When the etch step (*O)3Si(CH3) + HCl(g) → (*O)2SiCl(CH3) + *OH (HCl breaking the Si-O back bond) on a-SiO2 with Si-CH3 species at an areal density of 4.1 nm⁻² (scission of the 1.66 Å bond at the Si with starting bonds Si-O 1.61, 1.64, 1.66 Å and Si-C 1.84 Å, in-plane cell area 1.45 nm²) is calculated with r2SCAN+rVV10 (remark: this method missed its lab check on barriers; may include the release of crowding strain; one patch of a glass that a learned potential made; one site of one small amorphous model), the activation barrier (from the adsorbed state) is 1.40 eV, the transition-state energy (relative to the separated reactants) is 1.03 eV and the reverse barrier is 2.06 eV.
When an isolated pair of neutral Kr and Hf atoms (lowest electronic state found, spin-unrestricted) is calculated with scalar-relativistic r2SCAN, the expectation value of S² (0.8 Å apart) is 0.00, the expectation value of S² (0.9 Å apart) is 0.00, the expectation value of S² (1 Å apart) is 0.00, the expectation value of S² (1.1 Å apart) is 2.01, the expectation value of S² (1.2 Å apart) is 1.01 and the expectation value of S² (1.3 Å apart) is 1.01.
We ran HSE06 on an O vacancy near the interface of amorphous HfO2 on amorphous InGa3Zn2O8 (5.0 Å into the amorphous InGa3Zn2O8 from interface 2, at a site bonded to 2 Ga + 1 In) (remark: one site in one model; one charge is only metastable; a nearby site is lower; a lower state of another sort isn't counted; includes a wider rearrangement of the stack; not converged with the cell's size; a lower structure may be missing; this method missed its lab check) and found that its transition level above valence band of amorphous InGa3Zn2O8 (+2/+1) is 4.29 eV, its transition level below conduction band of amorphous InGa3Zn2O8 (+2/+1) is -1.43 eV, its transition level above valence band of amorphous HfO2 (+2/+1) is 4.08 eV and its transition level below conduction band of amorphous HfO2 (+2/+1) is 1.48 eV.
We ran r2SCAN-D4//ωB97X-D3(BJ) on the gas-phase dissociative electron attachment e⁻ + RuMe(CO) → Ru(CO)⁻ + CH3 (remark: not checked against measurements) and found that its thermochemical threshold energy at 0 K is 1.06 eV.
When gaseous MeCp⁺ (triplet, cation of: methylcyclopentadienyl radical) is calculated with B2GP-PLYP-D3(BJ)//ωB97X-D3(BJ) (remark: the singlet is spin-contaminated, so the true gap may differ much; a ground state's spin is unsure), the electronic energy of the singlet relative to the triplet is 0.21 eV.
We ran PW6B95-D3(BJ)//ωB97X-D3(BJ) on the gas-phase protolysis AlH(CH3)2 + CH3OH → AlH(CH3O)(CH3) + CH4 (remark: the same calculation in ωB97M-V missed its lab check on activation energies) and found that its activation enthalpy at 298 K (from separated reactants, singlet path) is -20.7 kJ/mol.
When the reaction Ru(PhEt)(Et-chd) → Ru(PhEt)* + Et-chd (Ru(PhEt)(Et-chd) = (1-ethyl-1,4-cyclohexadiene)(ethylbenzene)ruthenium) on Si(100)-2×1:H, with a single H on every dimer atom (lateral cell area: 1.18 nm²) is calculated with r2SCAN+rVV10 (remark: not checked against measurements; other bonds change too), the reaction energy (from the separated reactants to the separated products) is -0.63 eV.
We ran PBEsol on rock salt Al0.75Sc0.25N with B on 8.33% of the cation sites (stress-free, one quasi-random Al32Sc12B4N48 cell) (remark: the same calculation in r2SCAN+rVV10 missed its lab check) and found that its energy relative to the wurtzite phase is 105.3 meV per formula unit.